Calculated properties

[revTPSS] HgIn₄P₄S in No. 160, (11-20) facet, 8.3 Å thick (remark: doubtful: it includes the strain energy of another functional's geometry): surface energy = 0.47 J/m2
[HISS] NaGaSi in No. 194, (11-20) facet, 8.2 Å thick (remark: doubtful: it includes the strain energy of another functional's geometry): surface energy = 0.99 J/m2